When AuKS5 (Ibam, #72) is calculated with GGA-PBEsol (remark: doubtful: it includes the strain energy of another functional's geometry), the E_form is -0.34 eV/atom.

When tetragonal TiPbO3 (under uniaxial strain of -0.8% in the [110] direction) is calculated with GGA-PBEsol (remark: without LO-TO splitting), the highest optical phonon frequency at Γ is 671 cm^-1. Experimentally, unstrained TiPbO3 (tetragonal, P4mm) has a highest zone-centre phonon of 794 cm⁻¹ (single crystal, A1(LO3) mode, Raman).

When MnPtGa (P63/mmc) (-0.8% biaxial strain in the (0001) plane) is calculated with GGA-PBE, the DOS near EF (about ±0.2 eV) is 0.525 states/eV per atom, the spin polarisation in the vicinity of the Fermi level is -33.46 % and the highest spin magnetic moment among all atomic sites is 3.191 Bohr magnetons.

When SnSi3O8 (C2, #5) is calculated with GGA-PBE (remark: doubtful: it includes the strain energy of another functional's geometry), the E_form is -2.26 eV/atom.

We ran TPSS on Heusler InCo2Fe (under uniaxial strain of +2% in the [111] direction) (remark: doubtful) and found that its DOS near EF (about ±0.2 eV) is 0.326 states/eV per atom and its spin polarisation in the vicinity of the Fermi level is 25.11 %.

When SrTi2B2O7 (R32) is calculated with LDA+U, the highest spin magnetic moment among all atomic sites is 0.947 Bohr magnetons.

We ran LDA on Re3Mo (P6_3/mmc, #194) and found that its computed E_gap is 0.00 eV.

We ran GGA-PBEsol on LuInO3 (R32, #155) (at the lattice parameters of GaLuO3) and found that its me* is 0.30 m_0.